With HSE06 on r²SCAN+rVV10 geometries, we obtain for layered hexagonal (held flat) AlN with Mg on 25% of the cation sites and Ta on 12.5% of the cation sites (clamped to the wurtzite phase's (0001) plane at -3% biaxial strain, one quasi-random Al30Mg12Ta6N48 cell) (remark: this method missed its lab check) a theoretical band-gap energy (counting any defect levels) of 1.7 eV.

With r²SCAN+rVV10, we obtain for the etch step (*Si)3CF + F(g) → (*Si)2CF2 + *Si• (F• breaking the C-Si back bond, from the C side) on 4H-SiC(000-1), with one F on each top C atom (0.98 nm² cell) (remark: a ligand bridges two atoms, which the equation doesn't show; on the hexagonally stacked one of this polytype's two terraces) a change in zero-point energy from the separated reactants to the product of 0.05 eV.

Calculations on an unsupported 6-cation-layer HfO₂ (100) slab cleaved from the cubic Fm-3m phase (with 1 H2O taken up on each face per 25 Å² cell) with PBEsol on r²SCAN+rVV10 geometries (remark: not checked against measurements) yield a parent-crystal ΔE vs. bulk monoclinic (P21/c) of 203.4 meV per cation.

With LAK on r²SCAN geometries, we obtain for an In atom (neighbours O at 2.17, 2.24, 2.24, 2.24 and 2.31 Å; nearest metal Ga at 2.96 Å; 1.95 Å from the defect) with the most spin in its sphere at an O vacancy with one H 3.2 Å away (charge 0; as H on metal; the missing O was bonded to 4 In; the metals nearest to the vacant site are In at 1.9 Å, In at 2.0 Å, In at 2.4 Å, In at 3.8 Å and In at 3.8 Å) in amorphous In-Ga oxide (In:Ga = 3:1) (remark: a learned potential made the glass; it may ionize in a larger cell; this form is never the stable one in HSE06) a s-like net spin within the atom's PAW radius of 0.141 electrons, an atomic p spin population (PAW sphere) of 0.068 electrons and a local d spin magnetization in the PAW sphere of 0.003 electrons.

Calculations on polar orthorhombic (Pca21) ZrO₂ with Y on 6.25% of the cation sites and Cl on 3.12% of the anion sites (stress-free, one quasi-random Zr30Y2O62Cl2 cell) with r²SCAN+rVV10 yield a mean net Bader charge of Y of 2.24 e, a mean net Bader charge of Zr of 2.68 e, a mean net Bader charge of O of -1.35 e and a mean net Bader charge of Cl of -0.70 e.

With r²SCAN, we obtain for an O atom (bonded to 3 Ga; 3.95 Å from the defect) at interstitial H (charge +1; as a hydroxyl; nearest metals Ga at 2.2 Å, Ga at 2.4 Å, Ga at 2.6 Å, Ga at 3.1 Å and Zn at 3.3 Å) in a-GaZnO (Ga:Zn = 2:1) (remark: not checked against measurements; a learned potential made the glass; without the cell's charged background, about 0.2 eV higher per unit of positive charge; with the core hole its sign may differ) an initial-state ΔBE(O 1s) vs. the O mean in the defect-free film of 0.04 eV and an O 1s BE shift (initial state only, same atom, defective minus pristine) of 0.05 eV.

With r²SCAN, we obtain for the Na-Y pair (Na_Ca–Y_Ca) in fluorite CaF₂ (in its lowest form at each charge) (remark: one charge would lose its carrier to a band; not checked against measurements) a (0/+) donor level above the valence band of -0.11 eV, a ∂(ε(+1/0) − E_VBM)/∂P of -7 meV/GPa and a d[EC − ε(+1/0)]/dP of 74 meV/GPa.

Calculations on the etch step (*Si)2(*SiH)SnH + H(g) → (*Si)(*SiH)SnH2 + *Si• (H• breaking the Sn-Si back bond, from the Sn side; Sn in place of the reacting Si atom) on (2×1)-reconstructed Si(100) surface with each dimer atom capped by a single H (1.18 nm² cell) with r²SCAN+rVV10 yield a new Sn-H bond length in the product of 1.74 Å.